LaNiAgGa2 [P4/nmm] | r2SCAN | elastic stiffness C11: 136 GPa | elastic stiffness C12: 61.0 GPa | elastic stiffness C13: 81.0 GPa | elastic stiffness C33: 125 GPa | elastic stiffness C44: 45.0 GPa | elastic stiffness C66: 16.6 GPa
CaCu2AlSi [Imm2] | r2SCAN | elastic stiffness C11: 162 GPa | elastic stiffness C12: 34.9 GPa | elastic stiffness C13: 64.0 GPa | elastic stiffness C22: 140 GPa | elastic stiffness C23: 75.2 GPa | elastic stiffness C33: 143 GPa
CaSc4Rh5 [P4/mmm] | r2SCAN | elastic stiffness C11: 219 GPa | elastic stiffness C12: 83.3 GPa | elastic stiffness C13: 81.2 GPa | elastic stiffness C33: 207 GPa | elastic stiffness C44: 49.1 GPa | elastic stiffness C66: 51.4 GPa
CuAsO4 [C2/m] | r2SCAN+rVV10 | elastic stiffness C44: 133 GPa | elastic stiffness C55: 4.6 GPa | elastic stiffness C66: 12.5 GPa | elastic stiffness C15: -0.1 GPa | elastic stiffness C25: 1.1 GPa | elastic stiffness C35: 8.3 GPa
Co2Rh3 [C2/m] | r2SCAN | elastic stiffness C11: 405 GPa | elastic stiffness C12: 112 GPa | elastic stiffness C13: 146 GPa | elastic stiffness C22: 398 GPa | elastic stiffness C23: 170 GPa | elastic stiffness C33: 337 GPa
La2Ni2ZnGa3 [Cmmm] | r2SCAN | elastic stiffness C11: 162 GPa | elastic stiffness C12: 55.2 GPa | elastic stiffness C13: 45.3 GPa | elastic stiffness C22: 175 GPa | elastic stiffness C23: 59.9 GPa | elastic stiffness C33: 141 GPa
Ca8CuZn2 [C2/m] | r2SCAN | elastic stiffness C44: 16.8 GPa | elastic stiffness C55: 8.8 GPa | elastic stiffness C66: 15.4 GPa | elastic stiffness C15: -3.3 GPa | elastic stiffness C25: 0.7 GPa | elastic stiffness C35: -0.9 GPa
Ba2IrAu [P21/m] | r2SCAN | elastic stiffness C11: 44.5 GPa | elastic stiffness C12: 28.2 GPa | elastic stiffness C13: 26.1 GPa | elastic stiffness C22: 91.1 GPa | elastic stiffness C23: 30.4 GPa | elastic stiffness C33: 60.3 GPa